First-principles data

Task: estimate the LDA result for Ba4Cl5F3 [P-43m] (remark: doubtful).
Answer: hole mass (harmonic mean over directions) 1.561 m_e

Q: What does PBEsol give for the strontium mercury oxide SrHgO2 [R-3m]?
A: The lowest optical phonon at the zone centre (negative if imaginary) is 91.72 cm⁻¹, the mean electronic relative permittivity is 3.849, the lattice thermal conductivity across the c axis at 300 K is 9.313 W/(m K), the long-wavelength refractive index (mean over directions) is 1.962 and the birefringence (extraordinary less ordinary index) is 0.302.

Task: estimate the revPBE result for β-cristobalite SiO2 [I-42d] (remark: doubtful: it includes the strain energy of another functional's geometry).
Answer: energy relative to the rutile structure -245.9 meV/atom

Q: What does HSE06 give for rock-salt NaCl [Fm-3m]?
A: The calculated band gap is 6.6 eV.
Experiment gives it a band gap of 9.0 eV (approximate, optical absorption).